At the hybrid DFT (HSE06) level, a single Si vacancy in the near-interface region of Si3N4 on (001)-oriented Si (1.2 Å into the Si from interface 1, at a site bonded to 2 N + 2 Si) (remark: one site in one model; one charge is only metastable; the defect moves or rebonds away from this site; includes a wider rearrangement of the stack; its rebonding leaves an atom further out short of a bond; this method missed its lab check) shows a vertical charge transition level above the Si VBM (charge -2 → -1) of 1.07 eV, an ionic relaxation energy in charge state -1 after a vertical transition from charge state -2 of 0.49 eV and a total mass-weighted displacement, -1/-2 of 3.1 amu^½ Å.